Simulation summary

C₁₁H₇ClFN₃O (Cc, No. 9) | r²SCAN+rVV10 | electron band mass 8.50 m0